DFT results

amorphous In-Zn mixed oxide with a molar In-to-Zn ratio of 2:1, In atom (bonded to 5 O; 2.74 Å from the defect) at an O vacancy holding two H (charge +2; as one H on metal and a hydroxyl; the missing O was bonded to 2 In and 2 Zn; nearest metals In at 2.0 Å, Zn at 2.1 Å, In at 2.7 Å, Zn at 3.3 Å and Zn at 3.4 Å) by LAK on r²SCAN geometries (remark: such values missed their lab check, which had only other elements; a learned potential made the glass) => quadrupole coupling C_Q of ¹¹⁵In 314 MHz
Si0.5Ge0.5(100)-(2×1), with one H on each dimer atom, etch step (*Ge)2SiH2 → the surface without it + SiH2(g) (SiH2 leaving; once the site has reacted with 1 H2), at the Si that starts bonded to H at 1.49, H at 1.49, Ge at 2.38 and Ge at 2.38 Å, whose 2.38 Å bond breaks, 1.22 nm² cell by HSE06-D3(BJ)//r²SCAN+rVV10 with a ωB97M-V cluster correction (remark: r2SCAN+rVV10 missed its lab check on desorption; one random arrangement of the alloy) => reaction energy (to the separated products) 4.44 eV
gaseous TeH(SiH3), name: hydrido(silyl)tellurium by ωB97M-V//ωB97X-D3(BJ) => change in the cation's energy on relaxing from the neutral's geometry -0.19 eV
W (space group Im-3m), free-standing 4.04 nm thick (110) film, 18 atomic layers by RPBE on rescaled r²SCAN geometries (remark: this method missed its lab check on elements' work functions) => work function 4.65 eV
a-SiO2 functionalized with OH at 4.1 groups/nm², Cl atom (in Cl2Ta; bonded to Ta; accepting an H bond from O) of the adsorbed product of the step O-H* + (O)2TaCl3* → (O)3TaCl2* + HCl (earlier: TaCl5 binds at O-H and loses Cl as HCl, then the grafted group loses Cl as HCl to another O-H), coverage 0.69 per nm² by r²SCAN on r²SCAN+rVV10 geometries (remark: one small patch, and a learned potential made the glass; the surface is metastable, as it has a lower form; the product may have lower forms) => Bader charge of Cl (ground state) -0.61 e, Bader charge of Cl (with the core hole, counting its charge) 0.08 e, adsorbate's gain of Bader electrons with the core hole (which overstates the charge transfer) 0.28
gas-phase dissociation WMe4⁺ → WMe3⁺ + CH3 by ωB97M-V//ωB97X-D3(BJ) (remark: not checked against measurements; a ground state's spin is unsure) => dissociation energy at 0 K 3.32 eV
short-circuited SrRuO3/BaTiO3/SrRuO3 (001) capacitor with a tetragonal P4mm film and RuO2-terminated electrodes, 21 cation planes thick, ending in BaO, cubic perovskite SrRuO3 strained to fit the film, abrupt single-domain model, at the interface that the polarization points away from by r²SCAN+rVV10 (remark: not checked against measurements) => areal density of contacts from the film's O to the electrode's Ru 6.4 per nm², shortest length of contacts from the film's O to the electrode's Ru 1.97 Å, mean length of contacts from the film's O to the electrode's Ru 1.97 Å, areal density of contacts from the film's Ba to the electrode's O 25.4 per nm², shortest length of contacts from the film's Ba to the electrode's O 2.89 Å, mean length of contacts from the film's Ba to the electrode's O 2.89 Å
Al self-adatom on fcc Al(100), ideal cut by RPBE (remark: the same calculation in r2SCAN missed its lab check) => migration barrier 0.22 eV, activation energy of diffusion, formation plus migration 0.60 eV
amorphous phase of In-Ga-Zn-O with 3:1:2 cation stoichiometry, O atom (bonded to 1 In and 2 Ga; 2.29 Å from the defect) at an O vacancy holding one H (charge -1; as H on metal; the missing O was bonded to 2 In, 1 Ga and 1 Zn; nearest metals Zn at 1.9 Å, Ga at 2.0 Å, In at 2.1 Å, In at 2.4 Å and Ga at 3.4 Å) by LAK on r²SCAN geometries (remark: such values missed their lab check; a learned potential made the glass; it may ionize in a larger cell; metals trap two of the electrons, and in HSE06 such forms are almost never as stable as charge +1) => quadrupole coupling C_Q of ¹⁷O -4.39 MHz
clean (0001) surface of cobalt, surface Co atom (bonded to H and 9 Co, and to Si of the adsorbate; 0.1 Å above the adsorbate-free surface's top heavy atom) beside reacted SiHMe3 (split into C3H9Si (on Co) and H (on Co)), coverage 1.19 per nm² by RPBE ΔSCF on r²SCAN+rVV10 geometries (remark: its lab check passed, but had no case like this; its calibration, in a metal, may not carry over; other products may be lower; about the mean of a spin-split line) => core-level Co 2p3/2 binding energy (from the Fermi level, calibrated to one measured line) 778.12 eV
an O vacancy near the interface of amorphous Al2O3 on amorphous InGaZn4O7, 5.2 Å into the amorphous Al2O3 from interface 1, at a site bonded to 3 Al by HISS (remark: one site in one model; shallow levels aren't counted; a nearby site is lower; a lower state of another sort isn't counted; includes a wider rearrangement of the stack; a lower structure may be missing) => stable charge across the gap of amorphous InGaZn4O7 2 e
gaseous SiO2, name: silicon dioxide by B2GP-PLYP-D3(BJ)//ωB97X-D3(BJ) => adiabatic ionization energy 12.63 eV
Ti_Hf in the TiN(001)/a-HfO2/TiN(001) stack with 5.2 excess O per nm², 9.6 Å from the electrode's outer plane at interface 2, in the amorphous HfO2, at a site bonded to 7 O, 8.6×10¹³ per cm² by HSE06 (remark: one site in one model) => charge state at the electrode's Fermi level 0.00 e, number of Bader electrons that the electrode gains from the defect -0.01, length of the Ti atom's shortest bond, to O 1.84 Å, Bader charge of the Ti atom 2.41 e
amorphous Al2O3 slab with a coverage of 7.2 OH nm⁻², holding the Ru(dmbd)(CO)2 fragment left when Ru(dmbd)(CO)3 loses CO, H2 adsorbed, 1.11 nm² cell by r²SCAN+rVV10 (remark: one patch of a glass that a learned potential made; the slab has a lower form) => change in the cell's dipole moment on adsorption (positive if its positive end points outward) -0.01 e Å, zero-point correction to the adsorption energy 0.05 eV, harmonic entropy of adsorption (250 °C, 1 bar) -68 J/(mol K)
mono-Cl-terminated Ge(100)-(2×1) (one Cl bonded to each dimer atom), etch step (*Ge)2(*GeCl)GeCl + H(g) → (*Ge)2GeHCl + *GeCl• (H• breaking the Ge-Ge dimer bond), 1.28 nm² cell by r²SCAN+rVV10 => length of the new Ge-H bond in the product 1.53 Å
clean Si(001)-2×1, band of the wag of SiH2 bonded to Cl and Si (one mode per cell) at the reacting site after the step SiH3Cl(g) → SiH2Cl* + H* (at the two atoms of one dimer (bare Si and bare Si)), 2.4 nm² cell by rev-vdW-DF2 (remark: the product may have lower forms) => harmonic wavenumber 756 cm-1
monoclinic (P21/c) Hf0.5Zr0.5O2 with N on 9.38% of the anion sites and compensating vacancies on 4.69% of the O sites, stress-free, one quasi-random Hf16Zr16O55N6 cell by r²SCAN+rVV10 => mean static permittivity (at fixed strain) 18.7, lowest principal static permittivity (at fixed strain) 16.1, middle principal static permittivity (at fixed strain) 19.5, highest principal static permittivity (at fixed strain) 20.5
amorphous In-Ga oxide (In:Ga = 1:2), In atom (neighbours O at 2.08, 2.09, 2.13, 2.20, 2.25 and 2.55 Å; nearest metal Ga at 2.98 Å; 4.0 Å from the defect) at an O vacancy (charge +1; the missing O was bonded to 1 In and 3 Ga; nearest metals Ga at 2.1 Å, In at 2.1 Å, Ga at 2.2 Å, Ga at 2.4 Å and Ga at 3.2 Å) by HSE06 on r²SCAN geometries (remark: not checked against measurements; a learned potential made the glass; it may ionize in a larger cell; this method's Ga and In couplings were 30 to 70% too small in two measured radicals; the isotropic part lacks core polarization; this form is never the stable one in HSE06) => isotropic ¹¹⁵In hyperfine coupling 75.1 MHz, principal ¹¹⁵In hyperfine value (smallest in size) 74.3 MHz, principal ¹¹⁵In hyperfine value (middle in size) 74.5 MHz, principal ¹¹⁵In hyperfine value (largest in size) 76.4 MHz
nitrided GeO2/Ge(001), model's only Ge atom bonded to three O and one Ge in the Ge in a stack by PBEsol on HSE06 geometries (remark: atoms' shifts narrowly missed their lab check; one small model of the interface) => initial-state Ge 2p binding-energy shift (relative to the mean line inside the Ge) 0.15 eV
single N-for-O substitution in amorphous-phase InGaZnO4, charge +1, as N bonded to an O, with O bonded to Ga at 1.87 Å, Zn at 2.01 Å, and N bonded to Ga at 1.96 Å, In at 2.12 Å, In at 2.31 Å by r2SCAN (remark: a learned potential made the glass) => O-N bond length 1.500 Å, highest harmonic wavenumber of the defect's atoms, with the host held 825 cm-1, Bader charge of that O -0.90 e, Bader charge of that N -0.85 e
β-gallia (space group C2/m, #12), C_{O}, charge +4, on the O site with 3 Ga at 1.84 to 1.94 Å by r2SCAN => Bader charge of O (one atom 4.1 Å from the defect's centre) -1.29 e, Bader charge of O (one atom 4.3 Å from the defect's centre) -1.30 e
asymmetric 46.8° grain boundary (1 -12 8)/(14 -3 2) (Σ19) in fcc Rh by LAK + Landauer transport (remark: the same calculation in r2SCAN missed its lab check) => specific resistance 0.317 fΩ m², mean electron reflection probability (incident from the (1 -12 8) grain) 42.6 %, mean electron reflection probability (incident from the (14 -3 2) grain) 43.4 %, Landauer conductance per area 1.355 ×10¹⁵ S/m²
gas-phase reaction SiCl2(OiPr)2 → SiCl(OiPr)2 + Cl by ωB97M-V//PBE0-D3(BJ) => bond dissociation enthalpy at 298 K 494.9 kJ/mol, Gibbs energy of reaction at 298 K and 1 bar 448 kJ/mol, Gibbs energy of reaction at 500 K and 1 bar 416 kJ/mol, Gibbs energy of reaction at 700 K and 1 bar 384 kJ/mol
one Ni adatom on unsupported monolayer graphene bearing a divacancy in the 555-777 configuration, at the transition state for passing through by r²SCAN+rVV10 => distance from the sheet's mid-plane 0.01 Å, Bader charge of Ni 0.60 e, shortest Ni-C distance 1.73 Å, deformation energy of the sheet 5.53 eV